DFT results

1. Hf2 N3 Nb2 [I4/mmm]: DFT (PBEsol) ΔHf -1.5 eV atom⁻¹
2. Cd3 Cl3 Sb1 [Pm]: DFT (PBEsol) ΔHf -0.7 eV atom⁻¹